| crystal | space group | functional | result |
|---|---|---|---|
| NbVF6 | Fm-3m | r2SCAN+U | ⟨q_Bader⟩(Nb) 2.71 e; ⟨q_Bader⟩(V) 1.74 e; ⟨q_Bader⟩(F) -0.74 e |
| ZnNbHf | Amm2, no. 38 | DFT (r2SCAN) | ⟨q_Bader⟩(Hf) 0.96 e; ⟨q_Bader⟩(Nb) -0.05 e; ⟨q_Bader⟩(Zn) -0.91 e |